Calculated properties

With scalar-relativistic LDA, we obtain for an isolated pair of neutral Ru and I atoms (lowest electronic state found, relative to the separate atoms) (remark: not checked against measurements) a potential energy of interaction with the atoms 1.4 Å apart of 44.44 eV, a potential energy of interaction with the atoms 1.5 Å apart of 27.32 eV, a potential energy of interaction with the atoms 1.6 Å apart of 16.20 eV, a potential energy of interaction with the atoms 1.8 Å apart of 3.829 eV, a potential energy of interaction with the atoms 2 Å apart of -1.400 eV and a potential energy of interaction with the atoms 2.2 Å apart of -3.346 eV. Calculations on an isolated pair of neutral Cs and Hf atoms (lowest electronic state found, relative to the separate atoms) with scalar-relativistic PBE0 (remark: not checked against measurements; lacks spin-orbit coupling, which matters here) yield a potential energy of interaction with the atoms 2 Å apart of 7.047 eV, a potential energy of interaction with the atoms 2.2 Å apart of 3.212 eV, a potential energy of interaction with the atoms 2.4 Å apart of 1.364 eV, a potential energy of interaction with the atoms 2.6 Å apart of 0.443 eV, a potential energy of interaction with the atoms 2.8 Å apart of -0.038 eV and a potential energy of interaction with the atoms 3 Å apart of -0.286 eV. With scalar-relativistic LDA, we obtain for an isolated pair of neutral Te and Ir atoms (lowest electronic state found, relative to the separate atoms) (remark: not checked against measurements) a potential energy of interaction with the atoms 0.9 Å apart of 496.9 eV, a potential energy of interaction with the atoms 1 Å apart of 313.3 eV and a potential energy of interaction with the atoms 1.1 Å apart of 199.6 eV. With scalar-relativistic r2SCAN, we obtain for an isolated neutral C–Cr atom pair (zero of energy at infinitely separated atoms, lowest electronic state obtained) (remark: not checked against measurements) a potential energy of interaction with the atoms 0.35 Å apart of 870.6 eV, a potential energy of interaction with the atoms 0.4 Å apart of 626.5 eV, a potential energy of interaction with the atoms 0.45 Å apart of 462.4 eV, a potential energy of interaction with the atoms 0.5 Å apart of 343.3 eV, a potential energy of interaction with the atoms 0.6 Å apart of 186.4 eV and a potential energy of interaction with the atoms 0.7 Å apart of 101.4 eV. Calculations on an isolated pair of neutral Si and Fe atoms (lowest electronic state found, relative to the separate atoms) with scalar-relativistic Hartree-Fock (remark: not checked against measurements) yield a potential energy of interaction with the atoms 1.1 Å apart of 40.22 eV, a potential energy of interaction with the atoms 1.2 Å apart of 26.70 eV, a potential energy of interaction with the atoms 1.3 Å apart of 18.23 eV, a potential energy of interaction with the atoms 1.4 Å apart of 12.67 eV, a potential energy of interaction with the atoms 1.5 Å apart of 8.848 eV and a potential energy of interaction with the atoms 1.6 Å apart of 5.852 eV. Calculations on an isolated neutral Nb–Rh atom pair (zero of energy at infinitely separated atoms, lowest electronic state obtained) with scalar-relativistic MP2 (remark: not checked against measurements) yield a potential energy of interaction with the atoms 1 Å apart of 180.4 eV, a potential energy of interaction with the atoms 1.1 Å apart of 106.5 eV, a potential energy of interaction with the atoms 1.2 Å apart of 62.31 eV and a potential energy of interaction with the atoms 1.3 Å apart of 34.58 eV. With scalar-relativistic MP2, we obtain for an isolated neutral C–Pb atom pair (zero of energy at infinitely separated atoms, lowest electronic state obtained) (remark: not checked against measurements; lacks spin-orbit coupling, which matters here) a potential energy of interaction with the atoms 0.8 Å apart of 158.4 eV, a potential energy of interaction with the atoms 0.9 Å apart of 96.97 eV, a potential energy of interaction with the atoms 1 Å apart of 59.97 eV, a potential energy of interaction with the atoms 1.1 Å apart of 36.81 eV, a potential energy of interaction with the atoms 1.2 Å apart of 21.96 eV and a potential energy of interaction with the atoms 1.3 Å apart of 12.37 eV. With scalar-relativistic CCSD(T), we obtain for an isolated pair of neutral N and Tc atoms (lowest electronic state found, relative to the separate atoms) (remark: not checked against measurements) a potential energy of interaction with the atoms 0.3 Å apart of 2413.5 eV, a potential energy of interaction with the atoms 0.35 Å apart of 1637.2 eV, a potential energy of interaction with the atoms 0.4 Å apart of 1150.2 eV, a potential energy of interaction with the atoms 0.45 Å apart of 833.9 eV, a potential energy of interaction with the atoms 0.5 Å apart of 619.0 eV and a potential energy of interaction with the atoms 0.6 Å apart of 350.7 eV.